- ScAl2N3 (P63mc), +1.12% shear strain between [1-100] and [11-20]: DFT (PBE) E(ε) − E(0) 0.427 meV atom⁻¹, shear stress σs 1.024 GPa